{"compound": "Hf2PdIn", "space_group": "P4/mmm", "system": "on the lattice of Hf2CuIn", "method": "DFT-PBEsol", "resistivity ρ at 300 K [micro-ohm cm]": 28}
{"compound": "TaW5Nb2", "space_group": "I4/mmm", "method": "DFT-r2SCAN", "resistivity ρ at 300 K [micro-ohm cm]": 4}
{"compound": "SrCu2", "space_group": "P6/mmm", "method": "DFT-PBEsol", "resistivity ρ at 300 K [micro-ohm cm]": 8}
{"compound": "LaAuInGe2", "space_group": "I-4m2", "method": "DFT-PBEsol", "resistivity ρ at 300 K [micro-ohm cm]": 36}
{"compound": "VTaNb", "space_group": "P3m1", "system": "on the lattice of TiTaNb", "method": "DFT-PBEsol", "resistivity ρ at 300 K [micro-ohm cm]": 42}
{"compound": "TaVN2", "space_group": "Pmma", "method": "DFT-r2SCAN", "resistivity ρ at 300 K [micro-ohm cm]": 30}
{"compound": "PtAl3", "space_group": "Cmcm", "method": "DFT-PBEsol", "resistivity ρ at 300 K [micro-ohm cm]": 11}
{"compound": "MoTi4C5", "space_group": "I4/m", "method": "DFT-r2SCAN", "resistivity ρ at 300 K [micro-ohm cm]": 41}
{"compound": "AuSb", "space_group": "P2_1/m", "method": "DFT-PBEsol", "resistivity ρ at 300 K [micro-ohm cm]": 13}
{"compound": "TaNi2Cu", "space_group": "I-4m2", "method": "DFT-PBEsol", "resistivity ρ at 300 K [micro-ohm cm]": 64}
{"compound": "NbMoPtAl5", "space_group": "Pmm2", "method": "DFT-PBEsol", "resistivity ρ at 300 K [micro-ohm cm]": 54}
{"compound": "HfCoAl5", "space_group": "P4/mmm", "method": "DFT-r2SCAN", "resistivity ρ at 300 K [micro-ohm cm]": 10}
{"compound": "BaMgGa", "space_group": "P4/nmm", "method": "DFT-r2SCAN", "resistivity ρ at 300 K [micro-ohm cm]": 51}
{"compound": "NbTi2Mo3", "space_group": "Amm2", "method": "DFT-PBEsol", "resistivity ρ at 300 K [micro-ohm cm]": 25}
{"compound": "Zr3N", "space_group": "R-3c", "method": "DFT-PBEsol", "resistivity ρ at 300 K [micro-ohm cm]": 55}
{"compound": "YAu2Zn3", "space_group": "P6/mmm", "method": "DFT-PBEsol", "resistivity ρ at 300 K [micro-ohm cm]": 31}
{"compound": "NiPtAl2", "space_group": "Fm-3m", "method": "DFT-PBEsol", "resistivity ρ at 300 K [micro-ohm cm]": 10}
{"compound": "Y2NiZnSi2", "space_group": "Pmm2", "method": "DFT-PBEsol", "resistivity ρ at 300 K [micro-ohm cm]": 37}
{"compound": "LiPdP", "space_group": "F-43m", "system": "on the lattice of CuPdP", "method": "DFT-PBEsol", "resistivity ρ at 300 K [micro-ohm cm]": 15}
{"compound": "SrMgIn2Al", "space_group": "I-4m2", "method": "DFT-PBEsol", "resistivity ρ at 300 K [micro-ohm cm]": 17}
{"compound": "Ti4GaSnN2", "space_group": "P-6m2", "system": "on the lattice of Zr4GaSnN2", "method": "DFT-PBEsol", "resistivity ρ at 300 K [micro-ohm cm]": 50}
{"compound": "Zr7Mo", "space_group": "P4/mmm", "system": "on the lattice of Ta7Mo", "method": "DFT-PBEsol", "remark": "doubtful", "resistivity ρ at 300 K [micro-ohm cm]": 49}
{"compound": "NbRuSi", "space_group": "P4/nmm", "method": "DFT-r2SCAN", "resistivity ρ at 300 K [micro-ohm cm]": 40}
{"compound": "NbTa2W3", "space_group": "Cmm2", "method": "DFT-r2SCAN", "resistivity ρ at 300 K [micro-ohm cm]": 12}